Task: estimate the HSE06 result for monoclinic Ca2MgIrO6 (C2/m).
Answer: calculated least direct gap 1.84 eV

Task: estimate the r²SCAN result for Zn28In (I-43m).
Answer: mean Bader charge (Zn) -0.01 e and mean Bader charge (In) 0.24 e

Task: estimate the r²SCAN result for monoclinic Hf2Zr4C3Sb3 (C2/c).
Answer: plasma frequency 4.40 eV, rms Fermi velocity 5.34 ×10⁵ m/s, resistivity times mean free path 14.3 ×10⁻¹⁶ Ω m², lowest plasma frequency 3.39 eV, highest plasma frequency 4.83 eV and resistivity times mean free path along best axis 12.0 ×10⁻¹⁶ Ω m²

Q: What does r²SCAN give for Ce7Pt3 (P63mc)?
A: The largest spin moment within a sphere is 1.02 μB, the mean spin splitting in the top 1 eV of filled states is 0.018 eV, the mean spin splitting in the bottom 1 eV of empty states is 0.010 eV, the largest spin polarisation of a current is 7 % and the best other order less best altermagnet is 2.0 meV per magnetic atom.

Task: estimate the r2SCAN+rVV10 shifted to the HSE06 gap result for FrAuBr2Cl (I4/mmm).
Answer: onset of direct absorption at 10 per μm 0.93 eV and efficiency of an ideal solar cell 0.5 μm thick by direct absorption 27.2 %

Task: estimate the r²SCAN result for orthorhombic TmNiSn (Pnma).
Answer: states at Fermi level with spin-orbit coupling 0.49 per eV per atom

Q: What does r2SCAN+rVV10 give for trigonal CsNaAsCl6 (P312)?
A: The energy above hull is 105 meV/atom, the cohesive energy is 2.80 eV/atom and the density is 2.49 g/cm³.

Task: estimate the r²SCAN result for Sr6Au2P (Pnnm).
Answer: states at the Fermi level 0.60 per eV per atom

Task: estimate the r²SCAN result for hexagonal Sc6PdIn2 (P-62m).
Answer: formation energy -0.5 eV/atom

Q: What does r²SCAN give for orthorhombic CmFe2AsN (Cmcm)?
A: The sizes of spin moments (with spin-orbit coupling, Cm) is 6.32 μB, the sizes of spin moments (with spin-orbit coupling, Fe) is 2.50 μB and the net spin moment (with spin-orbit coupling) is 6.63 μB per formula unit.

Q: What does r2SCAN+rVV10 shifted to the HSE06 gap give for triclinic C7H13N3O3 (P-1)?
A: The refractive index at 589 nm (at 17° from c) is 1.58, the refractive index at 589 nm (at 32° from a) is 1.65 and the refractive index at 589 nm (at 41° from b) is 1.68.

Q: What does r2SCAN+rVV10 give for monoclinic C10H16N2O4 (P2_1)?
A: The volume is 9 Å³/atom.